Task: estimate the RPBE on r2SCAN geometries result for Ti migration by the vacancy mechanism in Ta2AlC (P63/mmc) (starting from Ti on Al's site and a vacancy of Al, whose lowest pair has Ti moved to Ta's site) (remark: not checked against measurements; the host rearranges differently round the pair and the lone vacancy).
Answer: solute-vacancy binding energy (positive if they attract) 0.14 eV

Task: estimate the optB86b-vdW on r2SCAN geometries result for Ti migration by the vacancy mechanism in AuAl2 (Fm-3m) (on Al's site, paired with a vacancy of Al) (remark: not checked against measurements).
Answer: solute-vacancy binding energy (positive if they attract) 0.04 eV

Q: What does PBEsol on r2SCAN geometries give for Be migration by the vacancy mechanism in Mo2C (Pbcn) (on Mo's site, paired with a vacancy of Mo, axes a < c < b) (remark: not checked against measurements)?
A: The solute-vacancy binding energy (positive if they attract) is 0.29 eV.

Q: What does optB86b-vdW on r2SCAN geometries give for vanadium diffusion via vacancies in NbSi₂ (P6₂22) (on Nb's site, paired with a vacancy of Nb) (remark: not checked against measurements)?
A: The solute-vacancy binding energy (positive if they attract) is 0.09 eV.